Calculations on ZrPdPt4 in C2/m with r2SCAN yield a zz component of the Zr electric-field-gradient tensor in its principal axis system of 4.27 ×10²¹ V/m², an asymmetry parameter of the electric field gradient at Zr of 0.51, a modulus of the zirconium nuclear quadrupole coupling e²Qq/h of 18.2 MHz, a Zr NQR frequency ν_NQR (highest line) of 5.21 MHz, a zz component of the Pd electric-field-gradient tensor in its principal axis system of 8.56 ×10²¹ V/m² and an asymmetry parameter of the electric field gradient at Pd of 0.16.
Calculations on TlGaMo2O8 in P-3m1 with r2SCAN yield a zz component of the Tl electric-field-gradient tensor in its principal axis system of -9.89 ×10²¹ V/m², an asymmetry parameter of the electric field gradient at Tl of 0.00, a zz component of the Ga electric-field-gradient tensor in its principal axis system of -0.38 ×10²¹ V/m², an asymmetry parameter of the electric field gradient at Ga of 0.00, a modulus of the gallium nuclear quadrupole coupling e²Qq/h of 1.56 MHz and a Ga NQR frequency ν_NQR (highest line) of 0.779 MHz.
Calculations on C12H22CdCl2N4S2 in P-1 with r2SCAN+rVV10 yield a zz component of the Cd electric-field-gradient tensor in its principal axis system of 6.41 ×10²¹ V/m², an asymmetry parameter of the electric field gradient at Cd of 0.26, a zz component of the S electric-field-gradient tensor in its principal axis system of 20.7 ×10²¹ V/m², an asymmetry parameter of the electric field gradient at S of 0.20, a modulus of the sulfur nuclear quadrupole coupling e²Qq/h of 34.7 MHz and a S NQR frequency ν_NQR (highest line) of 17.4 MHz.
Calculations on C6H7Cl2N in P-1 with r2SCAN+rVV10 yield a zz component of the N electric-field-gradient tensor in its principal axis system of 1.80 ×10²¹ V/m², an asymmetry parameter of the electric field gradient at N of 0.07, a modulus of the nitrogen nuclear quadrupole coupling e²Qq/h of 0.890 MHz and a N NQR frequency ν_NQR (highest line) of 0.682 MHz.
Calculations on TiCoRhCu in Pmmm with r2SCAN yield a zz component of the Ti electric-field-gradient tensor in its principal axis system of 0.94 ×10²¹ V/m², an asymmetry parameter of the electric field gradient at Ti of 0.79, a modulus of the titanium nuclear quadrupole coupling e²Qq/h of 5.62 MHz, a Ti NQR frequency ν_NQR (highest line) of 1.12 MHz, a zz component of the Co electric-field-gradient tensor in its principal axis system of 4.19 ×10²¹ V/m² and an asymmetry parameter of the electric field gradient at Co of 0.50.
Calculations on LaAgAl2 in R-3m with r2SCAN yield a zz component of the Al electric-field-gradient tensor in its principal axis system of 1.27 ×10²¹ V/m², an asymmetry parameter of the electric field gradient at Al of 0.06, a modulus of the aluminum nuclear quadrupole coupling e²Qq/h of 4.49 MHz and an Al NQR frequency ν_NQR (highest line) of 1.34 MHz.
With r2SCAN, we obtain for ZrVAs in I4/mmm a zz component of the Zr electric-field-gradient tensor in its principal axis system of -5.55 ×10²¹ V/m², an asymmetry parameter of the electric field gradient at Zr of 0.00, a modulus of the zirconium nuclear quadrupole coupling e²Qq/h of 23.6 MHz, a Zr NQR frequency ν_NQR (highest line) of 7.08 MHz, a zz component of the V electric-field-gradient tensor in its principal axis system of -2.57 ×10²¹ V/m² and an asymmetry parameter of the electric field gradient at V of 0.32.
With r2SCAN, we obtain for LaCoIn4 in Pmma a zz component of the La electric-field-gradient tensor in its principal axis system of 6.26 ×10²¹ V/m², an asymmetry parameter of the electric field gradient at La of 0.60, a modulus of the lanthanum nuclear quadrupole coupling e²Qq/h of 31.2 MHz, a La NQR frequency ν_NQR (highest line) of 6.43 MHz, a zz component of the Co electric-field-gradient tensor in its principal axis system of 1.17 ×10²¹ V/m² and an asymmetry parameter of the electric field gradient at Co of 0.68.
With r2SCAN+U, we obtain for RbAg2FeV2O8 in P-3 a zz component of the Rb electric-field-gradient tensor in its principal axis system of -2.79 ×10²¹ V/m², an asymmetry parameter of the electric field gradient at Rb of 0.00, a modulus of the rubidium nuclear quadrupole coupling e²Qq/h of 9.00 MHz, a Rb NQR frequency ν_NQR (highest line) of 4.50 MHz, a zz component of the Ag electric-field-gradient tensor in its principal axis system of 1.32 ×10²¹ V/m² and an asymmetry parameter of the electric field gradient at Ag of 0.01.
With r2SCAN, we obtain for SrPtSn2Si in I4mm a zz component of the Sr electric-field-gradient tensor in its principal axis system of 3.02 ×10²¹ V/m², an asymmetry parameter of the electric field gradient at Sr of 0.00, a modulus of the strontium nuclear quadrupole coupling e²Qq/h of 22.2 MHz, a Sr NQR frequency ν_NQR (highest line) of 3.71 MHz, a zz component of the Sn electric-field-gradient tensor in its principal axis system of 18.9 ×10²¹ V/m² and an asymmetry parameter of the electric field gradient at Sn of 0.38.
With r2SCAN, we obtain for NaTl2F7 in R-3m a zz component of the Na electric-field-gradient tensor in its principal axis system of 0.022 ×10²¹ V/m², an asymmetry parameter of the electric field gradient at Na of 0.00, a modulus of the sodium nuclear quadrupole coupling e²Qq/h of 0.056 MHz, a Na NQR frequency ν_NQR (highest line) of 0.028 MHz, a zz component of the Tl electric-field-gradient tensor in its principal axis system of -18.4 ×10²¹ V/m² and an asymmetry parameter of the electric field gradient at Tl of 0.00.
With r2SCAN, we obtain for CuMn5Se8 in F-43m a zz component of the Cu electric-field-gradient tensor in its principal axis system of 0.00 ×10²¹ V/m².
With r2SCAN, we obtain for YMn9Si2 in I41/amd a zz component of the Y electric-field-gradient tensor in its principal axis system of 0.76 ×10²¹ V/m², an asymmetry parameter of the electric field gradient at Y of 0.10, a zz component of the Si electric-field-gradient tensor in its principal axis system of 3.20 ×10²¹ V/m² and an asymmetry parameter of the electric field gradient at Si of 0.21.
Calculations on Sc3AuC in P-6 with r2SCAN yield a zz component of the C electric-field-gradient tensor in its principal axis system of 1.52 ×10²¹ V/m² and an asymmetry parameter of the electric field gradient at C of 0.00.
With r2SCAN+rVV10, we obtain for Cs2YScTe4 in P2/m a zz component of the Y electric-field-gradient tensor in its principal axis system of -0.68 ×10²¹ V/m², an asymmetry parameter of the electric field gradient at Y of 0.92, a zz component of the Sc electric-field-gradient tensor in its principal axis system of 0.27 ×10²¹ V/m², an asymmetry parameter of the electric field gradient at Sc of 0.24, a modulus of the scandium nuclear quadrupole coupling e²Qq/h of 1.43 MHz and a Sc NQR frequency ν_NQR (highest line) of 0.304 MHz.
Calculations on ZnC2O4N4H6 in Pc with r2SCAN+rVV10 yield a zz component of the Zn electric-field-gradient tensor in its principal axis system of 7.85 ×10²¹ V/m², an asymmetry parameter of the electric field gradient at Zn of 0.74, a modulus of the zinc nuclear quadrupole coupling e²Qq/h of 23.2 MHz and a Zn NQR frequency ν_NQR (highest line) of 6.40 MHz.